Calculated properties

Cs4Ba3Na5 (space group Amm2)
functional: DFT-LDA
Na–neighbour distance averaged over the 6 closest atoms: 3.913 Å

NaLiAl2Si4O12 (space group C2)
functional: GGA-PBEsol
Na–neighbour distance averaged over the 6 closest atoms: 2.332 Å
Li–neighbour distance averaged over the 6 closest atoms: 2.274 Å

KNa2N9 (space group C2/m)
functional: GGA-PBEsol
Na–neighbour distance averaged over the 6 closest atoms: 2.517 Å
K–neighbour distance averaged over the 6 closest atoms: 2.803 Å